Simulation summary

[r2SCAN+rVV10] hydroxylated α-cristobalite SiO2(101) with 4.9 single silanols per nm², reaction O-Fe(iPr-amd)* + H2S → O-Fe(SH)* + HiPr-amd (co-reactant's ligand exchange; following O-H* + Fe(iPr-amd)2 → O-Fe(iPr-amd)* + HiPr-amd; the grafted Fe is bonded to one O and one OH of the surface; iPr-amd = N,N'-diisopropylacetamidinato), in-plane supercell area 1.63 nm²: zero-point correction to the activation barrier (from the adsorbed state) = -0.05 eV, zero-point correction to the transition-state energy (relative to the separated reactants) = 0.02 eV, zero-point correction to the adsorption energy before reaction = 0.07 eV, zero-point correction to the reaction energy (from the separated reactants to the separated products) = 0.16 eV
[r2SCAN+rVV10] silicon (100)-(2×1) with a single hydrogen on each dimer atom, etch step (*Si)SiCl3 + Cl(g) → *Si• + SiCl4(g) (Cl• breaking the last Si-Si back bond; once the site has reacted with 2 HCl), 1.18 nm² slab cell: zero-point correction to the activation barrier (from the adsorbed state) = -0.01 eV